Within MACE-MPA-0 (machine-learned potential), Al substituting for Ge (next to 4 Ge) in Ge2Si (Imma) (1 in 20) is found to have a substitution energy of 0.19 eV.
Ti substituting for Al (site 1 of 2) in B3Al2P5 (Cm) (1 in 6) was studied in GGA-PBE, where its substitution energy equals 0.25 eV.
Within WC, V substituting for W in W2MoSi6 (C222) (1 in 8) (remark: doubtful: it includes the strain energy of another functional's geometry) is found to have a substitution energy of -0.90 eV.
Within r²SCAN+D3(BJ)-ATM, F substituting for O (site 3 of 3) in GeSi3O8 (Cmmm) (1 in 32) is found to have a substitution energy of 3.43 eV.
In<sub>Cd</sub> (next to 1 S and 3 Se) in CdZnSSe (P3m1, no. 156) (1 in 8) was studied in MACE-MPA-0 (machine-learned potential), where its substitution energy equals 0.25 eV.
Within GGA-PBE, Co substituting for W in WMoCuAl5 (P4/mmm) (1 in 4) (remark: doubtful: it includes the strain energy of another functional's geometry) is found to have a substitution energy of -0.07 eV.
N<sub>O</sub> in α-silver gallium oxide (R-3m, no. 166) (1 in 14) was studied in SevenNet-0 (machine-learned potential), where its substitution energy equals 4.03 eV.
Within GGA-PBEsol, Mg<sub>In</sub> in InAl<sub>3</sub>PAs<sub>3</sub> (Cm, no. 8) (1 in 4) is found to have a substitution energy of 0.29 eV.
Within r²SCAN, Si<sub>Ga</sub> in GaAl<sub>3</sub>P<sub>2</sub>As<sub>2</sub> (Pm, no. 6) (1 in 4) (remark: doubtful) is found to have a substitution energy of 1.64 eV.
Pt substituting for Ni in C15 HfNi2 (Fd-3m) (1 in 16) was studied in vdW-DF-cx (remark: doubtful: it includes the strain energy of another functional's geometry), where its substitution energy equals -0.74 eV.
N<sub>O</sub> in Y<sub>2</sub>BiO<sub>2</sub> (I4/mmm, no. 139) (under -0.75% of biaxial strain in the (001) plane (on the ordered crystal's own axes), 1 in 10) was studied in r²SCAN, where its substitution energy equals 4.29 eV.
Cl<sub>O</sub> (site 1 of 4) in ordered Mg<sub>0.25</sub>Zn<sub>0.75</sub>O (P3m1, no. 156) (1 in 16) was studied in SevenNet-l3i5 (machine-learned potential), where its substitution energy equals 2.00 eV.
Within DFT-LDA, Zn<sub>Cu</sub> in SrCu<sub>2</sub>As<sub>2</sub> (I4/mmm, no. 139) (1 in 10) (remark: doubtful: it includes the strain energy of another functional's geometry) is found to have a substitution energy of 0.00 eV.
Within r²SCAN, Sb<sub>Zn</sub> in CaZn<sub>2</sub>As<sub>2</sub> (P-3m1, no. 164) (1 in 12) is found to have a substitution energy of 3.14 eV.
Zn substituting for Cu (7-fold site) in Cu3Se2 (Cm) (1 in 18) was studied in PET-MAD-S 1.6 (machine-learned potential), where its substitution energy equals -0.71 eV.
W<sub>Nb</sub> in TaNb<sub>2</sub>C<sub>3</sub> (P-3m1, no. 164) (1 in 8) was studied in r²SCAN, where its substitution energy equals 1.84 eV.